crystal  symmetry  case  functional  remark  result
biaxially strained H-covered Ge(001)-(2×1), ε = +1.5%  -  reaction H* + H* → H2(g) (recombinative desorption) at the two atoms of one dimer (Ge-H and Ge-H), cell cross-section 2.64 nm² parallel to the surface  r2SCAN+rVV10  -  transition-state interatomic distance of the H–H bond made in the reaction 0.94 Å; TS bond length of the shorter of the two Ge–H bonds that are cleaved 1.85 Å; R(Ge-H) in the transition-state geometry, longer of the two bonds broken 1.98 Å; lower bound on the TS imaginary frequency 798 cm-1
bare monoclinic HfO2(-111)  -  ligand transfer O* + MoF6 → O-MoF5* + F*, which hands F to a top Hf atom (originally bonded to 6 O), 1.31 nm² cell  RPBE//r2SCAN+rVV10  not checked against measurements  E_ads before reaction (negative = bound) -0.94 eV; reaction energy ΔE_r from the isolated reactants to the product -1.29 eV; minimum ΔE_rxn over the sites sampled (separated reactants → product) -2.15 eV
gas-phase DEA reaction FeF(CO)2 + e⁻ → Fe(CO)2 + F⁻  -  -  B2GP-PLYP-D3(BJ)//ωB97X-D3(BJ)  not checked against measurements; the double hybrid and the other functionals disagree; a ground state's spin is unsure; spin-contaminated  thermodynamic energy threshold E_thr at 0 K 0.83 eV
monoclinic HfO2(001) slab supported on non-crystalline SiO2  -  Hf atom (bonded to 6 O at 2.03 to 2.25 Å and 1 H at 2.04 Å; bonded to the added H; 1.0 Å into the monoclinic HfO2 from the interface) at an O vacancy with added 2 H (charge 0; 0.3 Å into the amorphous SiO2 from the interface) in a stack  r2SCAN ΔSCF on HSE06 geometries  atoms' shifts narrowly missed their lab check; one small model of the interface; atoms move off their sites; the frozen core made Hf's shifts 21% too large in test molecules  Hf 4f core-level shift relative to the same atom in the defect-free structure -0.35 eV
H-passivated Si(110) slab, one H per top Si atom, with 2.4 HF per square nanometre adsorbed on it  -  simulation cell with a 1.25 nm² cross-section parallel to the surface  r2SCAN+rVV10  a rebuilt layer, which a real surface needn't reach; this method missed its lab check on level shifts  E_VBM − E_vac for the upper half of the slab -5.33 eV; conduction band edge of the slab's upper half on the absolute (vacuum) scale -4.02 eV
(001) IrSi surface  Pnma  outer planes as cut: Ir/Ir/Si/Si at depths of 0.0/0.6/1.4/2.3 Å, axes: 5.6 × 3.3 × 6.3 Å  r2SCAN+rVV10//rev-vdW-DF2  not checked against measurements  surface formation energy (at mid-range chemical potentials) 3.30 J m⁻²
pristine W(110)  -  reaction MoCl5 → MoCl4* + Cl* at a full inhibitor layer of acetylacetone (enol) (bound by Hacac → C5H7O2* + ½ H2; 2.7 per nm²), cell footprint 1.48 nm²  r2SCAN+rVV10  an unconfirmed saddle; other bonds change too; the inhibitors move aside, over an unknown barrier  reacting Mo-Cl distance at the transition state 3.31 Å; reacting Mo-W distance at the transition state 2.91 Å; reacting Cl-W distance at the transition state 2.63 Å
F at the Σ11 (113)[1-10] symmetric tilt grain boundary in fcc Cu  -  dopant on Cu site, 4.72 dopant atoms/nm²  PBEsol + Landauer transport  the same calculation in r2SCAN missed its lab check on pure metals' clean boundaries; may not be converged  increase in resistance-area product over the clean boundary 0.475 fΩ m²; specific resistance 0.540 fΩ m²; 1 − T̄ (T̄ = mean electron transmission probability) 38.0 %; Landauer conductance per unit area 0.7039 ×10¹⁵ S/m²
the gas-phase reaction [BCl2Br]2 → 2 BCl2Br  -  -  PBE0-D3(BJ)  not checked against measurements; the dimer is a loose pair  ΔH_diss at 298 K 9.6 kJ/mol; entropy change of the reaction at 298 K and 1 bar 150 J/(mol K)
SrPtIn4  Cmcm  geometry optimized at the r²SCAN level, axis convention a < c < b  PBEsol + Boltzmann transport with a constant relaxation time  the same calculation in r2SCAN missed its lab check on Hall coefficients for a constant mean free path; a component's sign depends on the scattering that is assumed  low-field ordinary Hall constant at 295 K for a field applied along the a direction (positive if hole-like) 0.753 ×10⁻¹⁰ m³/C; ordinary R_H at 295 K (H ∥ b, low-field limit, negative if electron-like) 0.428 ×10⁻¹⁰ m³/C; ordinary weak-field Hall coefficient at 295 K with the field along the c axis (negative for electron-like carriers) 3.00 ×10⁻¹⁰ m³/C; ordinary R_H at 295 K (low-field limit, directional average, negative if electron-like) 1.40 ×10⁻¹⁰ m³/C
one Ag adatom on freestanding monolayer h-BN with a single V_B, in-plane lattice expanded by 2% biaxially  -  adsorption geometry, 71-atom sheet under periodic boundary conditions  r2SCAN+rVV10  -  E_HOMO vs. vacuum level on the side with the atom -5.70 eV; LUMO level, with the atom-side vacuum level as zero -4.10 eV
gaseous CoCl2(PH3)  -  name: dichloro(phosphine)cobalt  r2SCAN-D4//ωB97X-D3(BJ)  not checked against measurements; a ground state's spin is unsure  first adiabatic ionization energy 8.58 eV